## orthorhombic Ti₂CoPtNi₂Zn₂ (space group C222)
LDA results
energy of formation: -0.54 eV per atom

## tetragonal MoNi₂Ga intermetallic (space group P4/mmm)
LDA results
energy of formation: -0.24 eV per atom